monocation [Sr(NH2OH)(OH)(H2O)6]⁺ in water solution, dodecahedral, singlet, ligand bound by 1 amine N, protonated at O on N; ligand, in any protonation state: hydroxylamine / ωB97M-V/SMD//B3LYP-D4 with no outer waters / WBI(Sr–N_amine): 0.06 / Wiberg index W_Sr–OH: 0.07 / minimum Sr–water Wiberg bond order: 0.04 / highest WBI among the Sr–H2O bonds: 0.05